Calculated properties

Task: estimate the scalar-relativistic r2SCAN result for a neutral C atom interacting with a neutral W atom in vacuum (lowest electronic state found, positive if the W end is positive).
Answer: μ(R = 0.2 Å) 1.20 D, μ(R = 0.25 Å) 1.39 D, μ(R = 0.3 Å) 1.47 D, μ(R = 0.35 Å) 1.23 D, μ(R = 0.4 Å) 0.86 D and μ(R = 0.45 Å) 0.74 D

Task: estimate the ωB97M-V//r2SCAN+rVV10 result for the reaction O-H* + Ta(NMe2)5 → O-Ta(NMe2)4* + HNMe2 (Ta(NMe2)5 = pentakis(dimethylamido)tantalum) at a full inhibitor layer of (dimethylamino)trimethylsilane (bound by SiMe3(NMe2) + H* → SiC3H9* + C2H7N; 2.8 per nm²), less one molecule per cell, on amorphous SiO2 with 4.1 OH per nm² (1.45 nm² cell) (remark: not checked against measurements; one patch of a glass that a learned potential made; the slab has a lower form).
Answer: TS energy relative to separated reactants -0.27 eV, activation barrier relative to the adsorbed state 0.55 eV, shift of the transition-state energy by the inhibitor, inhibited less uninhibited surface, each at its best site 0.88 eV, energy of the adsorbed products relative to the separated reactants -1.16 eV and net reaction energy with reactants and products at infinite separation -0.66 eV

Q: What does HSE06-D3(BJ)//r2SCAN+rVV10 with a CCSD(T) cluster correction give for the reaction Ge2H6(g) → GeH3* + GeH3* (dissociative adsorption) at two bonded surface atoms (bare Si and bare Si) on otherwise H-covered Si(110) (1.25 nm² cell) (remark: r2SCAN+rVV10 missed its lab check on barriers; other bonds change too; the product isn't quite the equation's)?
A: The reverse activation energy is 1.32 eV.

Q: What does r2SCAN+rVV10 + spin-orbit coupling give for Ta on W's site beside a vacancy of S in free-standing monolayer 2H-WS2 (remark: a carrier spreads over the cell; such values missed their lab check)?
A: The acceptor level (0/-1) above Ev is 0.42 eV, the acceptor level (0/-1) below Ec is 1.29 eV and the absolute (0/-1) transition level (vacuum level = 0) is -5.30 eV.

Task: estimate the PBEsol result for Zr3Te (I-4) (r2SCAN structure).
Answer: G/A (ballistic) across (001) 0.173 ×10¹⁵ S/m², G/A (ballistic) across (100) 0.178 ×10¹⁵ S/m², G/A (ballistic) across (110) 0.184 ×10¹⁵ S/m², G/A (ballistic) across (101) 0.180 ×10¹⁵ S/m² and G/A (ballistic) across (111) 0.184 ×10¹⁵ S/m²

Task: estimate the ωB97M-V//ωB97X-D3(BJ) result for the gas-phase dissociation HfCp2Me2⁻ → HfCpMe2⁻ + Cp (remark: not checked against measurements; more diffuse functions might bind the anion more; the ion is at best metastable).
Answer: dissociation energy at 0 K 4.15 eV

Q: What does r2SCAN give for an In atom (neighbours O at 2.04, 2.04, 2.06 and 2.20 Å; nearest metal Ga at 3.20 Å; 2.06 Å from the defect) at an O vacancy (charge +1; the missing O was bonded to 3 In and 1 Ga; nearest metals Ga at 1.9 Å, In at 2.1 Å, In at 2.4 Å, In at 2.5 Å and In at 3.7 Å) in amorphous In-Ga oxide (In:Ga = 3:1) (remark: not checked against measurements; a learned potential made the glass; this method's Ga and In couplings were 30 to 70% too small in two measured radicals; the isotropic part lacks core polarization; this form is never the stable one in HSE06)?
A: The isotropic ¹¹⁵In HFCC is 418 MHz, the principal ¹¹⁵In hyperfine coupling constant of least magnitude is 387 MHz, the intermediate-magnitude principal value of the ¹¹⁵In hyperfine tensor is 392 MHz and the largest-magnitude eigenvalue of the In-115 hyperfine matrix is 476 MHz.

Task: estimate the binary-encounter-Bethe (BEB) theory on Hartree-Fock orbitals with an ωB97M-V threshold result for gaseous Si(NMe2)(OMe)3 (name: (dimethylamino)trimethoxysilane) (remark: not checked against measurements).
Answer: total EI cross section (10 eV) 0.261 Å², total EI cross section (12 eV) 0.589 Å², total EI cross section (15 eV) 1.99 Å², total EI cross section (20 eV) 6.15 Å², total EI cross section (30 eV) 13.5 Å² and total EI cross section (50 eV) 20.3 Å²

Q: What does LC-ωPBE-D3(BJ)/SMD//B3LYP-D4 give for the aqueous cleavage of the In-N bond of In(OH)2(H2O)-NHIn(OH)2(H2O) (a cluster model of InN) by HF2⁻ (3 further explicit waters, etchant at 1 mol/L, a path on which the metal first binds the new group) (remark: this method missed its lab check; the metal has fewer neighbors than in many solids, so may react far more easily than its film; the metal may hold too few waters; ωB97M-V's barriers on metals are below measured ones; forms with a further bridge, which can be much lower, were left out)?
A: The activation free energy at 25 °C (largest rise from the reactants or any earlier minimum) is 73.8 kJ mol⁻¹ and the log10 of the Eyring rate constant per bond (s⁻¹) at 25 °C and 1 M etchant is -0.1.

Q: What does r2SCAN-D4/SMD//B3LYP-D4 give for neutral Ge–Si bond hydrolysis in GeH3–SiH3 (SiGe cluster model) in water (3 further explicit waters, in pure water, an alternative to the lowest path found, direct path with no adduct) (remark: this method missed its lab check; ωB97M-V's barriers for Ge and SiGe are far above those from measured etch rates)?
A: The activation free energy at 25 °C (largest rise from the reactants or any earlier minimum) is 188.9 kJ mol⁻¹.

Task: estimate the PBEsol (partly with r2SCAN force constants) + Boltzmann transport (3- and 4-phonon and isotope scattering) result for 4H-SiC (P63mc) (4H polytype) (remark: not checked against measurements).
Answer: phonon thermal conductivity normal to the c-axis at 300 K 454 W/(m·K) and lattice thermal conductivity along the c axis at 300 K 368 W/(m·K)
In experiments on it, the thermal conductivity is 345 W/(m K) (4H, single crystal, along c, 300 K, semi-insulating).

Task: estimate the r2SCAN ΔSCF result for an N atom (bonded to 6 Ti at 2.01 to 2.13 Å; 3.0 Å from the defect's centre; 4.2 Å into the electrode from the electrode's outer plane) at an N vacancy (4.2 Å into the electrode from the electrode's outer plane) in a stack of amorphous SiO2 between TiN(001) electrodes with 1.7 more O per nm² (remark: atoms' shifts narrowly missed their lab check; one small model of the interface).
Answer: N 1s core-level shift (CLS) referenced to the same atom in the defect-free cell 0.11 eV

Q: What does ωB97M-V//ωB97X-D3(BJ) give for the gas-phase dissociation SnCl4(PMe3) → SnCl4 + PMe3 (remark: not checked against measurements)?
A: The bond dissociation energy at 0 K is 0.86 eV.

Q: What does r2SCAN with HSE06 band edges give for the point defect Na_B in c-BP (with the pure elements as reservoirs) (remark: not converged with the cell's size; not checked against measurements)?
A: The formation energy for EF in the middle of the band gap is 6.48 eV and the q minimizing the formation energy E_f(q) at EF = Eg/2 above the VBM is 0.00 e.

Task: estimate the r2SCAN+rVV10//rev-vdW-DF2 result for the decomposition of adsorbed Ir(CH3CH(CH2)CH3)(CO)3 to adsorbed Ir(CO)3 and CH3CH(CH2)CH3 species on the Al/Ir-terminated (110) surface of IrAl (remark: this method puts whole depositions too far uphill).
Answer: reaction energy with each species adsorbed separately -0.01 eV

Q: What does rev-vdW-DF2 give for the (110) surface of ZrSi2 (Cmcm) (outer planes as cut: Si/Zr/Zr/Si at depths of 0.0/0.5/1.3/1.8 Å, axes: 3.7 × 14.8 × 3.7 Å) (remark: not checked against measurements)?
A: The work function φ is 4.38 eV.
In the lab, ZrSi2 (Cmcm) shows a work function of 3.95 eV.

Task: estimate the HSE06 result for LiCaGe2 (Pnma) (r2SCAN structure, axes b < a < c).
Answer: mean Fermi velocity vF 5.18 ×10⁵ m/s

Q: What does r2SCAN+rVV10 give for the reaction HfCl4 → HfCl3* + Cl* at a full inhibitor layer of benzaldehyde (bound by benzaldehyde → C7H5O* + ½ H2; 2.5 per nm²), less one molecule per cell, on clean Ru(0001) (1.57 nm² cell) (remark: an unconfirmed saddle; the inhibitors move aside, over an unknown barrier)?
A: The Bader charge of the reacting Hf atom at the transition state is 2.18 e and the Bader charge of the reacting Cl atom at the transition state is -0.60 e.

Q: What does r2SCAN + Boltzmann transport with a constant mean free path give for LiAg (I41/amd) (r2SCAN structure) (remark: not checked against measurements; the lattice has imaginary phonons at 295 K in one or more functionals)?
A: The transverse orbital magnetoresistance ratio averaged over three axes for field times mean free path of 100 T nm is 0.89 %, the transverse orbital magnetoresistance ratio averaged over three axes for field times mean free path of 1000 T nm is 25 %, the orbital contribution to the longitudinal magnetoresistance at Bλ = 100 T nm, averaged over x, y and z is 0.48 % and the orbital contribution to the longitudinal magnetoresistance at Bλ = 1000 T nm, averaged over x, y and z is 17 %.

Task: estimate the r2SCAN+rVV10 result for t-HfO2:Pb (P42/nmc) with 6.25% Pb on the cation sublattice and 3.12% charge-compensating V_O on the O sublattice (stress-free, one quasi-random Hf30Pb2O62 cell) (remark: the tetragonal cell is distorted, and is tetragonal only on average).
Answer: density 10.440 g/cc and effective polar phonon frequency 261 cm⁻¹

Q: What does HSE06 give for the point defect N_O in hafnon (HfSiO4) (charge 0, spin 1/2, about Cs symmetry, nucleus: O with 1 Si at 1.62 Å and 2 Hf at 2.11 to 2.28 Å, 2.85 Å from the atom with the most spin, mean of 2 alike)?
A: The smallest-magnitude principal value of the ¹⁷O hyperfine tensor is -0.70 MHz, the ¹⁷O principal hyperfine coupling constant (middle by magnitude) is -0.79 MHz, the oxygen-17 hyperfine interaction tensor eigenvalue farthest from zero is -5.84 MHz and the core-polarisation term of the isotropic ¹⁷O HFCC is 1.12 MHz.

Q: What does HSE06 on r2SCAN geometries give for an O atom (bonded to 1 Ga and 3 Zn; 2.30 Å from the defect) at interstitial H (charge +1; as a hydroxyl; nearest metals Ga at 2.3 Å, Zn at 2.4 Å, Zn at 2.7 Å, Zn at 2.7 Å and Ga at 3.2 Å) in amorphous mixed oxide of indium, gallium and zinc in the atomic proportions 1:3:2 (remark: such values missed their lab check; a learned potential made the glass)?
A: The C_Q (e²qQ/h) of ¹⁷O is 2.78 MHz.

Q: What does PBEsol ΔSCF on r2SCAN+rVV10 geometries give for a C atom (in C10H14IrO4; bonded to O and 2 C; C-O 1.28 Å, C-C 1.40 to 1.50 Å; one of 2 alike) of the adsorbed product of the step O-H* + Ir(acac)3 → O-Ir(acac)2* + Hacac on hydroxyl-covered (0001) face of alpha-Al2O3 bearing 15.3 bridged OH groups per square nanometre (coverage 0.73 per nm²) (remark: not checked against measurements; the product may have lower forms; less sure, as electrons probably drifted into a level that the hole pulls down)?
A: The core-level C 1s binding-energy shift (relative to C bonded to O and 2 C in gaseous Ir(acac)3) is -0.79 eV.

Q: What does r2SCAN+rVV10 give for wurtzite AlN with La on 16.7% of the cation sites, with the dopants filling adjacent basal planes in turn (stress-free, Al40La8N48 cell)?
A: The piezoelectrically stiffened longitudinal sound velocity along the c axis is 8.45 km s⁻¹.